r2SCAN+rVV10 gives a free-standing (-111) film of 5 cation layers cut from monoclinic (P21/c) Hf0.5Zr0.5O2 (Hf and Zr in alternate planes, at -3% biaxial strain, bare) (remark: not checked against measurements) a surface stress ⊥ 6.52 Å cell edge (+ tensile, − compressive) of 5.55 N/m and a magnitude of the surface shear stress along the 6.52 Å cell edge of 0.98 N/m.